Simulation summary

According to HSE06, an O vacancy near the interface of Al2O3 on 4H-SiC(0001) (0.5 Å into the amorphous Al2O3 from interface 2, the C face, (000-1), of 4H-SiC against Al2O3, total charge +1, reaction: H in the O vacancy → the vacancy + H on a nearby anion) (remark: one path at one site in one model; the products have a lower arrangement; not checked against measurements) has a reverse activation energy of 0.51 eV.
At the ωB97M-V//ωB97X-D3(BJ) level, gaseous MgCp(NEt2) (name: (cyclopentadienyl)(diethylamido)magnesium) shows a cation relaxation energy (E_relaxed − E_neutral geometry) of -0.23 eV.
According to harmonic transition-state theory on optB88-vdW//rev-vdW-DF2, adsorbed CHOH → adsorbed HCO + adsorbed H on θ-CuAl₂(101) with Al/Cu termination (remark: the same calculation in rev-vdW-DF2 missed its lab check on barriers) has a log10 of the forward rate coefficient in s⁻¹ at 200 °C of 8.0, a log10 of the forward rate coefficient in s⁻¹ at 300 °C of 8.9 and a log10 of the forward rate coefficient in s⁻¹ at 400 °C of 9.5.
According to DD-PBE0 on HSE06 geometries, a nearest-neighbor Li_Mg–Li_Mg pair in B1 MgO (charge -1, spin 1/2, about C2v symmetry, nucleus: Mg with 6 O at 2.04 to 2.13 Å, 2.1 Å from the atom with the most spin, mean of 2 alike) (remark: HSE06, which gave the structure, may spread the hole too far; the sign means little, as η is near 1) has an e²qQ/h for ²⁵Mg of 3.03 MHz.
According to PBEsol, a 3-atom Rh cluster on Mo(110), with half a layer of O in threefold hollows (2×1) (lowest form found, including any reaction with the surface) (remark: the same calculation in r2SCAN+rVV10 missed its lab check; may include a change of the surface itself; it reacts with the surface, and a lower structure may well be missing) has an energy per atom to break the cluster up completely into isolated adatoms on the surface of 0.38 eV.
According to HSE06-D3(BJ) on r2SCAN+rVV10 geometries, one S atom on free-standing graphene with a trivacancy (remark: r2SCAN+rVV10 missed the one such barrier measured; bonds of the sheet break open; only between two bound sites, not for getting free; the top is a crossing of two spin states, not a saddle; leaving the opening costs more; partly strain, at r2SCAN+rVV10's lattice constant) has a penetration barrier through the sheet from the landing site of 0.42 eV.
According to RPBE, a single Os adatom on Cu(111) (remark: the same calculation in r2SCAN+rVV10 missed its lab check on barriers) has a minimum activation energy for surface diffusion by hopping of 0.037 eV.
At the r2SCAN+rVV10 level, the reaction GeCl4(g) → GeCl3* + Cl* (dissociative adsorption; GeCl3 goes to the Si rest atom and Cl to the Si adatom) at an adatom and the nearest rest atom (bare Si and bare Si) on clean Si(111)-(2×2) adatom reconstruction (1.54 nm² cell) (remark: its k-points omit Γ, so the gap may be too wide) shows a calculated E_gap (thin slab, incl. surface states, before reaction) of 0.79 eV and a calculated thin-slab Eg including surface states after reaction and desorption of any gaseous byproduct of 0.71 eV.
According to DD-PBE0 on HSE06 geometries, the point defect In_Sn in rutile SnO₂ (#136) (charge +1, spin 1, about C2v symmetry, nucleus: Sn with 6 O at 2.00 to 2.17 Å, 2.17 Å from the atom with the most spin, mean of 2 alike) has a N↑ − N↓ in the atom's Voronoi cell of -0.006 electrons.
According to DD-PBE0 on HSE06 geometries, Pt on Ge's site in diamond-cubic Ge (Fd-3m) (at the measured lattice, charge +1, spin 1/2, about C3v symmetry, nucleus: Ge with 1 Pt at 2.41 Å and 3 Ge at 2.44 to 2.48 Å, 2.41 Å from the atom with the most spin, mean of 3 alike) (remark: sensitive to the k-mesh; rough, as it's sensitive to the k-mesh; the isotropic part lacks core polarization) has a ⁷³Ge Fermi contact hyperfine interaction of -4.41 MHz and a b(⁷³Ge) (hyperfine tensor with A∥ = a + 2b) of -1.23 MHz.
According to binary-encounter-Bethe (BEB) theory on G0W0 levels//ωB97X-D3(BJ), gaseous ZrCl3(acac) (name: (acetylacetonato)trichlorozirconium) (remark: not checked against measurements) has an electron-impact total ionization cross section (TICS) at 70 eV of 29.6 Å², an electron-impact total ionization cross section (TICS) at 100 eV of 28.9 Å², an electron-impact total ionization cross section (TICS) at 200 eV of 23.0 Å², an electron-impact total ionization cross section (TICS) at 500 eV of 13.5 Å² and an electron-impact total ionization cross section (TICS) at 1000 eV of 8.19 Å².
At the r2SCAN ΔSCF on HSE06 geometries level, an added O atom (bonded to 1 O at 1.45 Å, 1 Ga at 1.87 Å and 1 In at 2.29 Å; 5.3 Å into the amorphous InGaZnO4 from the interface) at interstitial O (charge 0; 5.3 Å into the amorphous InGaZnO4 from the interface) in a stack of amorphous Al₂O₃ film on amorphous InGaZnO₄ (remark: atoms' shifts narrowly missed their lab check; one small model of the interface; includes a wider rearrangement of the stack) shows an O 1s chemical shift from the average binding energy in the bulk-like region of the amorphous InGaZnO₄ in the absence of the defect of 1.67 eV.